First-principles data

PbBi4S7 (No. 164) was studied in HSE06 with spin-orbit coupling, where its computed VBM–CBM gap equals 0.60 eV.
V6CN (No. 14) was studied in r2SCAN, where its computed VBM–CBM gap equals 0.00 eV.
Ti15Sn4WO40 (P1) was studied in r2SCANh, where its computed VBM–CBM gap equals 1.05 eV.
MgHgAs4 (No. 22) was studied in G0W0 with spin-orbit coupling, where its computed VBM–CBM gap equals 0.93 eV.
Within HSE06, LaPd3Se4 (No. 223) is found to have a computed VBM–CBM gap of 0.00 eV.
Within r2SCAN, Zr3O5(SO3) (P21/c) is found to have a computed VBM–CBM gap of 2.68 eV.
Within an optimally tuned hybrid, Na6(BO4)(BO3) (No. 2) is found to have a computed VBM–CBM gap of 7.30 eV.
Within HSE06, ScSbS3 (No. 11) is found to have a computed VBM–CBM gap of 1.33 eV.
Within HSE06, BiMgO3 (No. 146) is found to have a computed VBM–CBM gap of 1.98 eV.
Within HSE06, CaBePH (No. 129) is found to have a computed VBM–CBM gap of 1.82 eV.
Within DD-RSH-CAM with spin-orbit coupling, Sr2Mg3Se5 (C2/m) is found to have a computed VBM–CBM gap of 3.46 eV.
RbSm2CuS4 (No. 63) was studied in HSE06 (remark: 4f levels left out), where its computed VBM–CBM gap equals 1.87 eV.